## α-quartz silica, defect pair of S on the O site and Zr on the Si site, net spin 1 μB at charge +1 and 0 μB at charge 0
r²SCAN results
remark: it has rearranged away from the named sites; one vibration describes it poorly; such values missed their lab check
Huang–Rhys factor on the q = +1 potential energy surface, starting from the q = 0 structure: 53
accepting-mode phonon energy ħΩ for charge state +1, along the +1/0 configuration coordinate: 20 meV
Huang–Rhys factor on the q = 0 potential energy surface, starting from the q = +1 structure: 63
accepting-mode phonon energy ħΩ for charge state 0, along the +1/0 configuration coordinate: 18 meV
PL FWHM (0 K, electron capture, initial charge +1): 0.52 eV

## IGZO (P2/m), defect pair of Sn on the In site and the O self-interstitial, with its cations ordered, on the In site with 6 O neighbours at a mean 2.19 Å, net spin 1 μB at charge 0 and 0 μB at charge -1
HISS results
remark: one charge is never the lowest (negative U); it has rearranged away from the named sites; the pair isn't bound at some charges; one vibration describes it poorly; such values missed their lab check
Huang–Rhys factor on the q = 0 potential energy surface, starting from the q = -1 structure: 37
accepting-mode phonon energy ħΩ for charge state 0, along the 0/-1 configuration coordinate: 25 meV
Huang–Rhys factor on the q = -1 potential energy surface, starting from the q = 0 structure: 57
accepting-mode phonon energy ħΩ for charge state -1, along the 0/-1 configuration coordinate: 37 meV

## c-boron nitride, B self-interstitial, net spin 0 μB at charge +3 and 1 μB at charge +2
HSE06 results
remark: one charge is never the lowest (negative U); one vibration describes it poorly; such values missed their lab check
Huang–Rhys factor on the q = +3 potential energy surface, starting from the q = +2 structure: 22
accepting-mode phonon energy ħΩ for charge state +3, along the +3/+2 configuration coordinate: 98 meV
accepting-mode phonon energy ħΩ for charge state +2, along the +3/+2 configuration coordinate: 76 meV
PL FWHM (0 K, hole capture, initial charge +2): 0.58 eV

## wurtzite zinc oxide (P63mc), Te on the O site, net spin 0 μB at charge +6 and 1 μB at charge +5
HSE06 results
remark: the same atoms are lower as another defect; it has rearranged away from the named sites; one charge is never the lowest (negative U); an unsure charge correction; one vibration describes it poorly; from an extrapolated curve; such values missed their lab check
Huang–Rhys factor on the q = +5 potential energy surface, starting from the q = +6 structure: 110

## α-quartz GeO2 (P3121), Mg on Ge's site, net spin 0 μB at charge 0 and 1 μB at charge -1, in a metastable form at charge -1
HSE06 results
remark: it has rearranged away from the named sites; one vibration describes it poorly; from an extrapolated curve; such values missed their lab check
Huang–Rhys factor on the q = -1 potential energy surface, starting from the q = 0 structure: 63

## alpha-alumina (R-3c), defect pair of N on the O site and an O monovacancy, net spin 0 μB at charge +3 and 1 μB at charge +2, in a metastable form at charge +3
r²SCAN results
remark: one vibration describes it poorly; one charge would lose its carrier to a band; from an extrapolated curve; such values missed their lab check
Huang–Rhys factor on the q = +3 potential energy surface, starting from the q = +2 structure: 22

## wurtzite gallium nitride (P63mc), defect pair of P on the N site and a Ga monovacancy, net spin 1 μB at charge 0 and 0 μB at charge -1
DD-r2SCAN results
remark: the same atoms are lower as another defect; it has rearranged away from the named sites; a lower electronic state was found; one vibration describes it poorly; such values missed their lab check
Huang–Rhys factor on the q = 0 potential energy surface, starting from the q = -1 structure: 50
accepting-mode phonon energy ħΩ for charge state 0, along the 0/-1 configuration coordinate: 41 meV
Huang–Rhys factor on the q = -1 potential energy surface, starting from the q = 0 structure: 30
accepting-mode phonon energy ħΩ for charge state -1, along the 0/-1 configuration coordinate: 30 meV
PL FWHM (0 K, hole capture, initial charge -1): 0.31 eV

## zinc-blende GaAs (F-43m), Si on As's site next to a vacancy of Ga, net spin 0 μB at charge 0 and 1 μB at charge -1
HSE06 results
remark: it has rearranged away from the named sites; the same atoms are lower as another defect; one charge is never the lowest (negative U); one vibration describes it poorly; from an extrapolated curve; such values missed their lab check
Huang–Rhys factor on the q = 0 potential energy surface, starting from the q = -1 structure: 34

## monoclinic zirconia, N on the O site, on the O site with 3 Zr neighbours at a mean 2.09 Å, net spin 0 μB at charge +3 and 1 μB at charge +2, in a metastable form at charge +2
HSE06 results
remark: one charge is never the lowest (negative U); the spin is unsure; a lower electronic state was found; one vibration describes it poorly; such values missed their lab check
Huang–Rhys factor on the q = +3 potential energy surface, starting from the q = +2 structure: 26
accepting-mode phonon energy ħΩ for charge state +3, along the +3/+2 configuration coordinate: 73 meV
accepting-mode phonon energy ħΩ for charge state +2, along the +3/+2 configuration coordinate: 35 meV

## beta-silicon nitride, defect pair of Ge on the Si site and a H interstitial, net spin 0 μB at charge +1 and 1 μB at charge 0
HISS results
remark: it has rearranged away from the named sites; one charge is never the lowest (negative U); one vibration describes it poorly; from an extrapolated curve; such values missed their lab check
Huang–Rhys factor on the q = 0 potential energy surface, starting from the q = +1 structure: 73